Relaxed structures from a DFT study of P on In's site next to interstitial H in InP (F-43m)

They can include metastable forms, forms that only their symmetry keeps from distorting, and reference structures, such as a clean host or a free molecule. Many lattices were held, and may come from another functional. Learned potentials proposed many of the starting structures, and made any amorphous part.

A supercell with the defect (1 H, 31 In and 33 P atoms, charge +1), relaxed in r2SCAN:
65
Lattice="0 0 11.8134 0 11.8135 0 -11.8135 0 0" pbc="T T T"
In -8.864 2.963 0.004
In -2.954 8.85 0.007
In -8.844 8.866 0.007
In -11.811 0.049 0.052
In -5.855 5.897 0.052
P -1.494 4.41 1.433
P -10.336 1.528 1.521
P -4.433 1.471 1.473
P -7.426 4.447 1.512
P -10.352 7.372 1.45
P -4.378 7.375 1.529
P -7.375 10.339 1.494
P -1.457 10.29 1.507
In -8.868 0.009 2.947
In -5.946 2.934 2.935
In -2.975 11.771 2.931
In -0.078 2.952 2.954
In -2.946 5.829 2.96
In -8.94 5.933 2.989
In -11.792 8.784 2.995
In -5.9 8.849 2.953
P -1.498 1.427 4.409
P -7.424 1.5 4.448
P -4.474 4.41 4.413
P -7.396 7.372 4.418
P -10.348 10.335 4.415
P -4.401 10.29 4.449
P -10.581 4.529 4.531
P -1.356 7.127 4.55
In -2.954 2.952 5.828
In -8.77 8.963 5.841
In -5.855 0.049 5.909
In -8.932 2.992 5.921
In -5.932 5.898 5.895
P -0.021 5.858 5.887
In -2.912 8.785 5.926
In -0.01 11.801 5.897
P -1.376 4.529 7.14
P -10.346 1.455 7.373
P -4.386 1.528 7.384
P -7.394 4.42 7.375
P -4.456 7.372 7.367
P -1.492 10.335 7.372
P -7.317 10.398 7.386
P -9.971 7.771 7.75
H -9.155 8.608 8.566
In -11.798 2.991 8.788
In -2.919 5.933 8.78
In -8.85 0.014 8.871
In -2.959 0.009 8.852
In -5.903 2.963 8.857
In -8.778 5.857 8.942
In -5.899 8.866 8.876
In -0.067 8.962 8.95
P -7.375 1.494 10.345
P -1.458 1.501 10.296
P -10.345 4.42 10.325
P -4.395 4.448 10.295
P -1.489 7.372 10.324
P -4.413 10.339 10.346
P -7.314 7.368 10.406
P -10.335 10.397 10.403
In -5.909 -0.001 11.811
In -2.972 2.935 11.773
In -0.012 5.897 11.788

A supercell with the defect (1 H, 31 In and 33 P atoms, charge +1), relaxed in HSE06:
65
Lattice="0 0 11.8134 0 11.8135 0 -11.8135 0 0" pbc="T T T"
In -11.811 0.047 0.05
In -8.865 2.964 0.005
In -2.954 8.85 0.007
In -8.843 8.866 0.008
In -5.855 5.897 0.052
P -1.495 4.41 1.433
P -10.352 7.371 1.45
P -10.339 1.528 1.52
P -4.434 1.471 1.472
P -7.426 4.448 1.512
P -4.379 7.375 1.527
P -7.375 10.34 1.494
P -1.457 10.29 1.506
In -8.869 0.01 2.947
In -5.947 2.934 2.935
In -2.975 11.771 2.931
In -0.081 2.951 2.954
In -2.946 5.829 2.96
In -8.94 5.934 2.988
In -11.79 8.784 2.994
In -5.9 8.849 2.953
P -1.499 1.427 4.408
P -7.425 1.501 4.448
P -4.474 4.41 4.411
P -7.396 7.373 4.418
P -10.347 10.334 4.415
P -4.4 10.29 4.45
P -10.584 4.528 4.53
P -1.358 7.126 4.548
In -2.954 2.952 5.825
In -8.768 8.963 5.842
In -5.857 0.047 5.909
In -8.932 2.99 5.924
In -5.931 5.896 5.894
P -0.025 5.854 5.883
In -2.911 8.785 5.929
In -0.01 11.798 5.896
P -1.377 4.528 7.136
P -10.347 1.454 7.373
P -4.387 1.528 7.382
P -7.395 4.421 7.375
P -4.456 7.372 7.367
P -1.491 10.335 7.374
P -7.318 10.397 7.387
P -9.964 7.776 7.757
H -9.147 8.614 8.574
In -11.796 2.99 8.787
In -2.919 5.934 8.78
In -8.849 0.015 8.872
In -2.96 0.01 8.851
In -5.903 2.963 8.856
In -8.777 5.857 8.943
In -5.899 8.866 8.876
In -0.065 8.963 8.953
P -7.376 1.495 10.346
P -1.459 1.501 10.295
P -10.345 4.42 10.325
P -4.395 4.448 10.294
P -1.489 7.372 10.324
P -4.413 10.34 10.345
P -7.315 7.368 10.405
P -10.333 10.397 10.402
In -5.909 -0.001 11.811
In -2.972 2.934 11.773
In -0.013 5.896 11.789

A supercell with the defect (1 H, 31 In and 33 P atoms, charge +1), relaxed in PBEsol:
65
Lattice="0 0 11.8134 0 11.8135 0 -11.8135 0 0" pbc="T T T"
In -8.862 2.965 0.005
In -2.954 8.847 0.008
In -8.842 8.864 0.007
In -11.807 0.046 0.051
In -5.855 5.896 0.051
P -1.493 4.411 1.433
P -10.354 7.372 1.448
P -10.338 1.531 1.519
P -4.433 1.471 1.473
P -7.425 4.448 1.513
P -4.378 7.373 1.529
P -7.375 10.339 1.493
P -1.455 10.288 1.505
In -8.868 0.011 2.943
In -5.946 2.933 2.935
In -2.977 11.768 2.93
In -0.08 2.952 2.956
In -2.944 5.829 2.964
In -8.943 5.933 2.988
In -11.792 8.782 2.998
In -5.899 8.848 2.952
P -1.499 1.424 4.407
P -7.423 1.498 4.448
P -4.474 4.409 4.413
P -7.396 7.372 4.415
P -10.348 10.339 4.412
P -10.578 4.528 4.53
P -4.402 10.289 4.451
P -1.352 7.126 4.555
In -2.951 2.951 5.827
In -8.769 8.966 5.837
In -5.856 0.046 5.913
In -8.932 2.991 5.92
In -5.934 5.896 5.894
P -0.005 5.865 5.902
In -2.909 8.783 5.928
In -0.01 11.8 5.898
P -1.378 4.528 7.142
P -10.346 1.454 7.374
P -4.388 1.53 7.384
P -7.395 4.419 7.376
P -4.459 7.372 7.365
P -1.496 10.339 7.372
P -7.322 10.392 7.39
P -9.981 7.77 7.739
H -9.155 8.631 8.565
In -11.8 2.991 8.788
In -2.919 5.933 8.777
In -8.85 0.014 8.872
In -2.964 0.011 8.855
In -5.902 2.965 8.859
In -8.782 5.86 8.938
In -5.9 8.864 8.877
In -0.07 8.965 8.951
P -7.375 1.493 10.346
P -1.458 1.498 10.298
P -10.344 4.419 10.325
P -4.393 4.448 10.296
P -1.491 7.371 10.324
P -4.414 10.338 10.346
P -7.317 7.365 10.403
P -10.331 10.392 10.398
In -2.971 2.934 11.775
In -0.012 5.896 11.785
In -5.909 11.812 11.811

A supercell with the defect (1 H, 31 In and 33 P atoms, charge +1), relaxed in RPBE:
65
Lattice="0 0 11.8134 0 11.8135 0 -11.8135 0 0" pbc="T T T"
In -8.862 2.966 0.003
In -2.953 8.849 0.007
In -8.843 8.866 0.002
In -11.81 0.05 0.054
In -5.851 5.895 0.056
P -1.492 4.411 1.433
P -10.352 7.374 1.448
P -10.336 1.535 1.523
P -4.432 1.471 1.475
P -7.425 4.449 1.514
P -4.373 7.375 1.534
P -7.374 10.338 1.493
P -1.453 10.288 1.506
In -8.866 0.011 2.943
In -5.947 2.933 2.935
In -2.977 11.766 2.93
In -0.079 2.956 2.96
In -2.938 5.83 2.969
In -8.945 5.93 2.989
In -11.796 8.78 2.999
In -5.9 8.849 2.953
P -1.498 1.423 4.409
P -4.475 4.411 4.414
P -7.395 7.368 4.415
P -10.351 10.339 4.41
P -7.423 1.499 4.45
P -10.58 4.538 4.54
P -4.401 10.288 4.453
P -1.342 7.126 4.564
In -2.947 2.956 5.827
In -8.77 8.964 5.831
In -5.852 0.05 5.911
In -8.934 2.993 5.917
P -11.81 5.876 5.911
In -5.933 5.897 5.897
In -2.908 8.78 5.923
In -0.007 11.801 5.9
P -1.368 4.539 7.139
P -10.345 1.455 7.376
P -4.382 1.534 7.385
P -7.395 4.417 7.374
P -4.459 7.374 7.368
P -1.497 10.338 7.369
P -7.32 10.395 7.385
P -9.995 7.755 7.723
H -9.173 8.604 8.546
In -11.805 2.993 8.784
In -2.918 5.93 8.776
In -8.85 0.012 8.872
In -2.963 0.009 8.855
In -5.902 2.965 8.859
In -8.787 5.855 8.934
In -5.905 8.865 8.878
In -0.075 8.961 8.947
P -7.374 1.493 10.346
P -1.457 1.499 10.297
P -10.349 4.416 10.324
P -4.392 4.449 10.296
P -1.491 7.368 10.325
P -4.414 10.338 10.347
P -7.317 7.361 10.404
P -10.337 10.393 10.399
In -5.908 -0.001 11.812
In -2.971 2.933 11.775
In -0.01 5.897 11.788
